Computed values

NaSn$_2$ (space group C2/m, no. 12), Pb incorporated on the Sn sublattice (site 2 of 5), 1/16 substitution
functional: LDA
remark: doubtful: it includes the strain energy of another functional's geometry
substitution energy: 0.15 eV

Hf$_2$TiSiO$_8$ (space group I$\bar{4}$m2, no. 119)
functional: HSEsol
remark: doubtful: it includes the strain energy of another functional's geometry
energy of mixing from HfSiO4 and HfTiO4 in the I41/amd structure: 10.65 meV/atom

CuPt-ordered GaP$_{0.5}$As$_{0.5}$ (space group R3m, no. 160), (11$\bar{2}$0)-oriented surface, 4.0 Å slab
functional: PBE
mean distance to the nearest neighbour: 2.349 Å
distance between the film's outermost nuclei: 2.619 Å
shortest distance between two atoms: 2.310 Å

WP2 (space group Cmc21), Ge substituting for P (4-fold site), 1 in 24
functional: MACE-MPA-0 (machine-learned potential)
substitution energy: 1.14 eV

TiAl (titanium aluminide) (space group P$\bar{6}$m2, no. 187), (11$\bar{2}$0)-oriented surface, 5.7 Å slab
functional: PBEsol
surface energy: 1.65 J/m2

TaW$_2$MoN$_4$ (space group P$\bar{3}$m1, no. 164), Bi incorporated on the Ta sublattice, 1/4 substitution
functional: PBEsol
density of states within about 0.4 eV of the Fermi level: 0.428 states/eV per atom

ZnAuGe$_2$ (space group Pmn2$_1$, no. 31), (100)-oriented surface, 8.0 Å slab
functional: LDA
work function: 4.83 eV

ordered Ge$_{0.3}$Si$_{0.7}$ (space group Cm, no. 8), Sb incorporated on the Ge sublattice (site 1 of 3), 1/9 substitution
functional: PBEsol
substitution energy: 0.95 eV